{"formula": "SrCa5SnGeO2", "sg": "Amm2", "xc": "HSEsol", "remark": "doubtful: it includes the strain energy of another functional's geometry", "E_mix (ref. Sr6SnGeO2 and Ca6SnGeO2, both P4/mmm) [meV atom⁻¹]": 8.071}